Calculated properties

Crystal & Space group & System & Theory & Remark & ⁸⁹Y Fermi contact coupling a_iso [MHz] & Axial component b of the ⁸⁹Y hyperfine tensor (where A∥ = a + 2b) [MHz] \\
\hline
cubic Y2O3 & Ia-3 & interstitial H next to interstitial O, charge 0, spin 1/2, about C1 symmetry, nucleus: Y with 7 O at 2.25 to 2.47 Å, 2.47 Å from the atom with the most spin & r²SCAN on HSE06 geometries & this charge is never the stable one; the isotropic part lacks core polarization & -0.30 & -1.47 \\